Computed values

Calculations on a free-standing (101) film of 6 cation layers cut from tetragonal (P42/nmc) HfO2 (indexed on a 3.6 × 3.6 × 5.2 Å cell, with 2 H2O taken up on each face, doped with 1 Al for Hf and 1 interstitial H per 45 Å² cell, dopants in the second cation layer at the face with the lower vacuum level before doping) with one-shot HSE06 on r²SCAN+rVV10 orbitals and geometries (remark: not checked against measurements; the doped film is only metastable) yield a ΔE_sol(Al) (corundum + H₂O in, monoclinic HfO₂ out) of 0.465 eV per Al.
With DD-r²SCAN, we obtain for Zr on Sc's site in cubic Sc2O3 (space group Ia-3) (on the Sc site with 6 O neighbours at a mean 2.12 Å, net spin 0 μB at charge +1 and 1 μB at charge 0) (remark: one charge is never the lowest (negative U)) an E(+1/0) - E_VBM of 5.80 eV and an E_CBM - E(+1/0) of 0.91 eV.
Calculations on the etch step (*O)SiCl3 + HCl(g) → *OH + SiCl4(g) (HCl breaking the last Si-O back bond; once the site has reacted with 2 HCl) on (101) surface of α-cristobalite SiO₂ with a single-silanol density of 4.9 nm⁻² (supercell cross-section 1.63 nm²) with HSE06-D3(BJ)//r²SCAN+rVV10 yield a calculated gap between the highest occupied and lowest unoccupied levels of the thin slab before reaction, including surface states of 7.49 eV, an E_HOMO − E_vac of the slab before reaction of -8.91 eV, an energy of the lowest unoccupied state of the initial slab, referenced to vacuum of -1.42 eV, a calculated Eg (thin slab with surface states, after the step, any gaseous product desorbed) of 7.71 eV, a position of the slab's highest occupied electronic level after the step and loss of any gaseous product (vacuum level set to zero) of -9.09 eV and a vacuum-referenced energy of the slab's lowest unoccupied state after reaction and desorption of any volatile product of -1.39 eV.
With r2SCAN meta-GGA, we obtain for an unsupported (111) film with a thickness of 1.19 nm, made of Au (space group Fm-3m) (slab of 5 atomic layers, ordered N adlayer (6.8 atoms/nm²) on the top surface, 300 K, transport along [10-1]) (remark: not checked against measurements; the adsorbed layer is unstable against desorbing as molecules) a ballistic conductance per unit width for a Fermi level shift of -0.2 eV of 8.37 G₀/nm, a ballistic conductance per unit width for a Fermi level shift of -0.1 eV of 8.24 G₀/nm, a ballistic conductance per unit width for a Fermi level shift of +0.1 eV of 8.13 G₀/nm and a ballistic conductance per unit width for a Fermi level shift of +0.2 eV of 8.04 G₀/nm.
Calculations on the complex formed by hafnium-site aluminum and hafnium-site aluminum in HfZrO₄ (space group Pc) (polar orthorhombic phase, Hf and Zr in alternate (001) planes, charge -1, spin 1/2, about C1 symmetry, nucleus: O with 1 Al at 2.03 Å, 1 Hf at 2.05 Å, 1 Zr at 2.18 Å and 1 O at 2.24 Å, 2.24 Å from the atom with the most spin) with HSE06 hybrid DFT (remark: this charge is never the stable one) yield a smallest-magnitude principal value of the ¹⁷O hyperfine tensor of -24.6 MHz, a ¹⁷O A-tensor eigenvalue of intermediate magnitude of -25.5 MHz, an oxygen-17 hyperfine interaction tensor eigenvalue farthest from zero of -141 MHz and a core contribution to the ¹⁷O Fermi contact term of 32.9 MHz.
With r²SCAN+rVV10, we obtain for the etch step (*N)2(*NH)Si(NH2) + HF(g) + HF(g) → (*N)2SiF(NH2)···*NH2 + HF(g) (HF adding across the Si-N back bond (to *NH), with a second HF as the proton's relay) on a-Si₃N₄ surface model with 4.3 NH₂ sites and 4.3 NH sites per nm² (Si centre, initial d(Si–N) = 1.71, 1.71, 1.81, 1.85 Å, 1.16 nm² cell) (remark: this method missed its lab check on barriers; a higher saddle may lie on the way; its edge-sharing tetrahedra may be unusually reactive; one patch of a glass that a learned potential made; one site of one small amorphous model; other bonds change too; the saddle covers only a later part of the step; the saddle covers only part of the step; the surface is metastable, as it has a lower form) a reverse barrier from the adsorbed products of 2.55 eV.
Calculations on LiTaO3 (space group R3c) (LiNbO3-type structure, in biaxial tension in (11-20), equal strains in the plane, free along its normal) with r2SCAN meta-GGA yield a frequency of the softest non-translational phonon mode in a small supercell under 4% biaxial strain (negative values denote imaginary modes) of 3.20 THz and a frequency of the softest non-translational phonon mode in a small supercell under 6% biaxial strain (negative values denote imaginary modes) of 2.71 THz.
With CCSD(T)//ωB97X-D3(BJ), we obtain for the gas-phase dissociative ionization e⁻ + SeMe(NHtBu) → Se(NHtBu)⁺ + CH3 + 2 e⁻ (remark: not checked against measurements) a 0 K thermochemical threshold energy of 9.93 eV.